According to DFT-r2SCAN, the AuAl2/Si(100) contact has an areal energy density of the interface of 1.16 J/m^2. At the r²SCAN+rVV10 level, Im-3m Nb(110) on Pmn21 Cu3AsS4(010) shows a closest atomic contact across the interface of 2.42 Å and an interface dipole Δ of -0.53 eV.